Computed values

Crystal  Space group  System  Method  Conduction band minimum below the vacuum level [eV]
I₂Zn  P4₂/nmc, tetragonal  nanosheet, 2 monolayers  DFT (LDA)  3.50